DFT results

| formula | space group | system | functional | electron affinity χ [eV] |
|---|---|---|---|---|
| calcium magnesium nitride (CaMg2N2) | P-3m1 | (10-12) facet, outermost layer N, subsurface Mg, from the bulk band edges | HSE06 | 1.04 |